Calculated properties

| Formula | Space group | System | Functional | Remark | Result |
|---|---|---|---|---|---|
| Al₂AsIn₆P₇ | #156 | using the Ga₆Al₂P₇As cell parameters | LDA | - | directionally averaged hole effective mass (harmonic mean) 0.318 m_0 |
| Pb₂STe | #123 | - | PBE | doubtful | c-axis lattice parameter 7.810 Å |
| MoNb₂W | #25 | at 16 GPa | WC | - | DOS within ~0.2 eV of EF 0.536 states/eV per atom |
| ReRuTi₂ | #225 | - | PET-OMat-S (machine-learned potential) | - | cell volume per atom 14.9 Å³/atom |
| LiScF4 | R-3m | - | rSCAN | doubtful | directionally averaged hole effective mass (harmonic mean) 2.550 m_0 |
| cinnabar-type mercury monoxide | - | ε = +1.5% along [11̄00], all other strain components zero | PBEsol+D3(BJ)-ATM | - | ΔE vs. the undeformed cell 0.673 meV/atom; uniaxial normal stress (compression negative) 0.881 GPa |
| PPbSe₃ | - | nanosheet, using the PbPTe₃ cell parameters | r2SCAN | doubtful | conduction band minimum below the vacuum level 4.70 eV |
| Al₃InN₄ | #8 | uniaxially strained by -0.75% along [010] | PBEsol | - | ΔE vs. the undeformed cell 0.567 meV/atom; uniaxial normal stress (compression negative) -1.993 GPa |
| AlGaN₂ | #6 | biaxially strained by +1.2% in the (010) plane | revPBE+D3(BJ) | - | computed bandgap energy 2.83 eV |
| AlInSb₂ | #122 | biaxially strained by +1% in the (001) plane | PET-MAD-S 1.6+D3(BJ) (machine-learned potential) | - | cell volume per atom 31.8 Å³/atom |
| Fe₂ReSi₂Y | #65 | - | PBE | - | enthalpy of formation -0.46 eV atom⁻¹ |
| L12 Fe3Ni | Pm-3m | -0.5% uniaxial strain along [001] | PBEsol | - | cell volume per atom 10.5 Å³/atom |
| diboron triselenide (B₂Se₃) | #167 | - | r²SCAN+rVV10 | - | cell volume per atom 21.3 Å³/atom |
| Au₃In | #164 | - | rVV10 | doubtful: it includes the strain energy of another functional's geometry | enthalpy of formation 0.04 eV atom⁻¹ |
| In₄P₃Sb | #160 | - | PET-OMAD-S (machine-learned potential) | - | arithmetic mean of the Voigt and Reuss shear moduli 22.45 GPa; Young's modulus (Voigt–Reuss–Hill average) 59.39 GPa; elastic stiffness c11 91.35 GPa; elastic stiffness c12 39.78 GPa; elastic stiffness c13 33.34 GPa; elastic stiffness c33 107.5 GPa |
| half-Heusler AuScSn | - | - | PBE | - | min. optical phonon freq. at Γ (imag. as negative) 144.7 cm⁻¹ |